DFT results

formula	case	theory	remark	result
Ga₂O₃ (amorphous)	Ga atom (bonded to 5 O; 3.66 Å from the defect) at an O vacancy holding one H (charge +1; as H on metal; the missing O was bonded to 3 Ga; nearest metals Ga at 2.0 Å, Ga at 2.0 Å, Ga at 2.2 Å, Ga at 3.1 Å and Ga at 3.3 Å)	HSE06 on r2SCAN geometries	such values missed their lab check; a learned potential made the glass; the sign means little, as η is near 1	quadrupole coupling C_Q of ⁷¹Ga 19.1 MHz
a-InGaO (In:Ga = 1:5)	O atom (neighbours Ga at 1.92 Å (which has 5 O), In at 2.05 Å (6 O), In at 2.08 Å (6 O); H at 2.19 Å; 2.19 Å from the defect) at interstitial H (charge -1; as H on metal; nearest metals Ga at 1.5 Å, In at 2.3 Å, Ga at 2.3 Å, Ga at 3.5 Å and Ga at 3.5 Å)	DFT-r2SCAN	such values missed their lab check; a learned potential made the glass; usually not the lowest form at this charge; includes a lasting rearrangement of the glass	quadrupole coupling C_Q of ¹⁷O 5.11 MHz; field-gradient asymmetry η 0.41
gas-phase ligand exchange Cu(acac)2 + SiH(CH3)3 → CuH(acac) + Si(CH3)3(OC(CH3)(CHC(CH3)(O)))	acac: acetylacetonate	ωB97M-V//ωB97X-D3(BJ)	-	Eckart tunneling factor at the highest transition state (100 °C) 1; Eckart tunneling factor at the highest transition state (200 °C) 1; Eckart tunneling factor at the highest transition state (300 °C) 1; Eckart tunneling factor at the highest transition state (400 °C) 1
bare Rh(111) surface	band of the antisymmetric deformation of CH3 bonded to three Rh (2 modes per cell) at the reacting site after the step InMe3 → InMe2* + Me*, A_cell = 1.0 nm²	r2SCAN+rVV10	not checked against measurements; the product may have lower forms	infrared intensity (per cell, field normal to the surface) 0.0 km/mol